DFT results

Crystal; System; Method; Remark; Ru-Cl distance in the transition state (breaking bond) [Å]; Net Bader charge on the adsorbate in the transition state [e]; Zero-point correction to the forward barrier [eV]
*RuCl2(CO)3 → *RuCl(CO)3 + *Cl on C2H5*-precovered Ru(0001), 3.9 C2H5* nm⁻²; 1.02 nm² surface supercell; rev-vdW-DF2; "the saddle has no imaginary mode on a rigid slab; the layer rearranges into a higher form than its reference, and a lower one may exist"; 3.40; -1.34; -0.01